First-principles data

the gas-phase dissociative electron attachment e⁻ + TaO(NH2)2 → TaO(NH2) + NH2⁻
functional: B2GP-PLYP-D3(BJ)//ωB97X-D3(BJ)
remark: not checked against measurements
reaction threshold energy from thermochemistry at 0 K: 4.04 eV

gas-phase dissociative electron attachment e⁻ + Ga(iPr)3 → Ga(iPr)2⁻ + iPr
functional: ωB97M-V//ωB97X-D3(BJ)
remark: not checked against measurements
reaction threshold energy from thermochemistry at 0 K: 1.63 eV